{"compound": "bare Mo(110) versus amorphous Ta2O5 with 4.7 OH per nm²", "system": "initial uptake of bis(acetylacetonato)dioxomolybdenum with no inhibitor, precursor at 10 Pa", "method": "transition-state theory on optB88-vdW//r²SCAN+rVV10 (no better than guessing on published processes)", "remark": "r2SCAN+rVV10 missed its lab check on sticking probabilities; first steps on ideal surfaces, not a film's selectivity; one patch of a glass that a learned potential made; the slab has a lower form; this approach missed its lab check on selectivity; uptake on Mo(110) may be too high; uptake on Ta2O5 may be too high", "log10 of the Mo(110)/Ta2O5 uptake rate ratio at 150 °C": 0.0, "log10 of the Mo(110)/Ta2O5 uptake rate ratio at 250 °C": 0.0, "log10 of the Mo(110)/Ta2O5 uptake rate ratio at 350 °C": 0.0}